{"formula": "MgYb2S4 thiospinel", "xc": "DFT (r2SCAN)", "field gradient Vzz (Mg) [×10²¹ V/m²]": -0.009, "field gradient's asymmetry (Mg)": 0.17, "quadrupole coupling size (Mg) [MHz]": 0.045, "highest NQR line (Mg) [MHz]": 0.013, "field gradient Vzz (S) [×10²¹ V/m²]": 1.23, "field gradient's asymmetry (S)": 0.24}
{"formula": "tetragonal Cu2Mg4La", "sg": "P42/mnm", "xc": "DFT (r2SCAN)", "field gradient Vzz (La) [×10²¹ V/m²]": -3.98, "field gradient's asymmetry (La)": 0.79, "quadrupole coupling size (La) [MHz]": 19.8, "highest NQR line (La) [MHz]": 3.97, "field gradient Vzz (Mg) [×10²¹ V/m²]": 0.87, "field gradient's asymmetry (Mg)": 0.17}
{"formula": "cubic AlNb6Ta", "sg": "Pm-3", "xc": "DFT (r2SCAN)", "field gradient Vzz (Ta) [×10²¹ V/m²]": 0.00, "field gradient Vzz (Nb) [×10²¹ V/m²]": 13.6, "field gradient's asymmetry (Nb)": 0.50, "quadrupole coupling size (Nb) [MHz]": 105, "highest NQR line (Nb) [MHz]": 17.2, "field gradient Vzz (Al) [×10²¹ V/m²]": 0.00}
{"formula": "monoclinic CaSr5Se6", "sg": "C2/m", "xc": "r²SCAN+rVV10", "field gradient Vzz (Ca) [×10²¹ V/m²]": -0.063, "field gradient's asymmetry (Ca)": 0.58, "quadrupole coupling size (Ca) [MHz]": 0.062, "highest NQR line (Ca) [MHz]": 0.013}
{"formula": "monoclinic NpMnCl5", "sg": "C2/c", "xc": "r²SCAN+U", "field gradient Vzz (Mn) [×10²¹ V/m²]": -1.05, "field gradient's asymmetry (Mn)": 0.27, "quadrupole coupling size (Mn) [MHz]": 8.34, "highest NQR line (Mn) [MHz]": 2.47}
{"formula": "tetragonal Y8Ge5Bi", "sg": "I-4", "xc": "DFT (r2SCAN)", "field gradient Vzz (Bi) [×10²¹ V/m²]": 19.4, "field gradient's asymmetry (Bi)": 0.00, "quadrupole coupling size (Bi) [MHz]": 198, "highest NQR line (Bi) [MHz]": 33.0}
{"formula": "monoclinic Ga3Ag2Ca2", "sg": "C2/m", "xc": "DFT (r2SCAN)", "field gradient Vzz (Ca) [×10²¹ V/m²]": -0.80, "field gradient's asymmetry (Ca)": 0.46, "quadrupole coupling size (Ca) [MHz]": 0.786, "highest NQR line (Ca) [MHz]": 0.165, "field gradient Vzz (Ag) [×10²¹ V/m²]": 5.50, "field gradient's asymmetry (Ag)": 0.75}
{"formula": "orthorhombic Na2CsSb", "sg": "Pmmn", "xc": "r²SCAN+rVV10", "field gradient Vzz (Cs) [×10²¹ V/m²]": 3.64, "field gradient's asymmetry (Cs)": 0.60, "quadrupole coupling size (Cs) [MHz]": 0.302, "highest NQR line (Cs) [MHz]": 0.062, "field gradient Vzz (Na) [×10²¹ V/m²]": 1.87, "field gradient's asymmetry (Na)": 0.13}
{"formula": "YAu2ZnAl", "sg": "I-4m2", "xc": "DFT (r2SCAN)", "field gradient Vzz (Y) [×10²¹ V/m²]": 6.87, "field gradient's asymmetry (Y)": 0.00, "field gradient Vzz (Zn) [×10²¹ V/m²]": -2.59, "field gradient's asymmetry (Zn)": 0.00, "quadrupole coupling size (Zn) [MHz]": 7.65, "highest NQR line (Zn) [MHz]": 2.29}
{"formula": "tetragonal Tl2YEu", "sg": "P4/mmm", "xc": "DFT (r2SCAN)", "field gradient Vzz (Eu) [×10²¹ V/m²]": -3.83, "field gradient's asymmetry (Eu)": 0.00, "quadrupole coupling size (Eu) [MHz]": 83.7, "highest NQR line (Eu) [MHz]": 25.1, "field gradient Vzz (Y) [×10²¹ V/m²]": 3.25, "field gradient's asymmetry (Y)": 0.00}
{"formula": "tetragonal Al2WV5", "sg": "P-4m2", "xc": "DFT (r2SCAN)", "field gradient Vzz (W) [×10²¹ V/m²]": 15.0, "field gradient's asymmetry (W)": 0.00, "field gradient Vzz (Al) [×10²¹ V/m²]": -0.66, "field gradient's asymmetry (Al)": 0.65, "quadrupole coupling size (Al) [MHz]": 2.34, "highest NQR line (Al) [MHz]": 0.657}
{"formula": "rhombohedral PdRbCsH2", "sg": "R3m", "xc": "r²SCAN+rVV10", "field gradient Vzz (Cs) [×10²¹ V/m²]": 4.88, "field gradient's asymmetry (Cs)": 0.00, "quadrupole coupling size (Cs) [MHz]": 0.405, "highest NQR line (Cs) [MHz]": 0.087, "field gradient Vzz (Rb) [×10²¹ V/m²]": 1.68, "field gradient's asymmetry (Rb)": 0.00}
{"formula": "hexagonal IrSr", "sg": "P63/mmc", "xc": "DFT (r2SCAN)", "field gradient Vzz (Sr) [×10²¹ V/m²]": 6.45, "field gradient's asymmetry (Sr)": 0.00, "quadrupole coupling size (Sr) [MHz]": 47.6, "highest NQR line (Sr) [MHz]": 7.93}
{"formula": "orthorhombic AlCsH4", "sg": "Pnma", "xc": "DFT (r2SCAN)", "field gradient Vzz (Cs) [×10²¹ V/m²]": -2.18, "field gradient's asymmetry (Cs)": 0.69, "quadrupole coupling size (Cs) [MHz]": 0.181, "highest NQR line (Cs) [MHz]": 0.037, "field gradient Vzz (Al) [×10²¹ V/m²]": -0.51, "field gradient's asymmetry (Al)": 0.31}
{"formula": "triclinic TiRbBr3", "sg": "P-1", "xc": "r²SCAN+U+rVV10", "field gradient Vzz (Rb) [×10²¹ V/m²]": 1.38, "field gradient's asymmetry (Rb)": 0.50, "quadrupole coupling size (Rb) [MHz]": 4.45, "highest NQR line (Rb) [MHz]": 2.32}
{"formula": "tetragonal Ni4LaAs3", "sg": "P4/mmm", "xc": "DFT (r2SCAN)", "field gradient Vzz (La) [×10²¹ V/m²]": 1.26, "field gradient's asymmetry (La)": 0.00, "quadrupole coupling size (La) [MHz]": 6.29, "highest NQR line (La) [MHz]": 1.35, "field gradient Vzz (Ni) [×10²¹ V/m²]": -1.58, "field gradient's asymmetry (Ni)": 0.24}
{"formula": "tetragonal InOs2Pa2", "sg": "P4/mbm", "xc": "DFT (r2SCAN)", "field gradient Vzz (In) [×10²¹ V/m²]": 6.70, "field gradient's asymmetry (In)": 0.00, "quadrupole coupling size (In) [MHz]": 125, "highest NQR line (In) [MHz]": 20.8}
{"formula": "orthorhombic CaCl2O4", "sg": "Ccce", "xc": "r²SCAN+rVV10", "field gradient Vzz (Ca) [×10²¹ V/m²]": 2.01, "field gradient's asymmetry (Ca)": 0.19, "quadrupole coupling size (Ca) [MHz]": 1.98, "highest NQR line (Ca) [MHz]": 0.424, "field gradient Vzz (Cl) [×10²¹ V/m²]": -55.4, "field gradient's asymmetry (Cl)": 0.47}
{"formula": "tetragonal Sn3CuPd4La2", "sg": "P-4m2", "xc": "DFT (r2SCAN)", "field gradient Vzz (La) [×10²¹ V/m²]": -2.89, "field gradient's asymmetry (La)": 0.37, "quadrupole coupling size (La) [MHz]": 14.4, "highest NQR line (La) [MHz]": 3.04, "field gradient Vzz (Cu) [×10²¹ V/m²]": 3.80, "field gradient's asymmetry (Cu)": 0.00}
{"formula": "NaZn3(CO3)4", "sg": "R32", "xc": "DFT (r2SCAN)", "field gradient Vzz (Na) [×10²¹ V/m²]": -0.69, "field gradient's asymmetry (Na)": 0.00, "quadrupole coupling size (Na) [MHz]": 1.74, "highest NQR line (Na) [MHz]": 0.870, "field gradient Vzz (Zn) [×10²¹ V/m²]": 1.00, "field gradient's asymmetry (Zn)": 0.73}
{"formula": "tetragonal TaLaAsO", "sg": "P4/nmm", "xc": "DFT (r2SCAN)", "field gradient Vzz (La) [×10²¹ V/m²]": 2.20, "field gradient's asymmetry (La)": 0.00, "quadrupole coupling size (La) [MHz]": 11.0, "highest NQR line (La) [MHz]": 2.35, "field gradient Vzz (Ta) [×10²¹ V/m²]": 15.1, "field gradient's asymmetry (Ta)": 0.00}
{"formula": "monoclinic V3Mn2O8", "sg": "C2/m", "xc": "r²SCAN+U", "field gradient Vzz (Mn) [×10²¹ V/m²]": -2.72, "field gradient's asymmetry (Mn)": 0.11, "quadrupole coupling size (Mn) [MHz]": 21.7, "highest NQR line (Mn) [MHz]": 6.51}
{"formula": "orthorhombic Ag2NaRbBr4", "sg": "I222", "xc": "r²SCAN+rVV10", "field gradient Vzz (Rb) [×10²¹ V/m²]": -0.43, "field gradient's asymmetry (Rb)": 0.01, "quadrupole coupling size (Rb) [MHz]": 1.38, "highest NQR line (Rb) [MHz]": 0.692, "field gradient Vzz (Na) [×10²¹ V/m²]": 0.25, "field gradient's asymmetry (Na)": 0.88}
{"formula": "cubic Al7Mg", "sg": "Fm-3m", "xc": "DFT (r2SCAN)", "field gradient Vzz (Mg) [×10²¹ V/m²]": 0.00}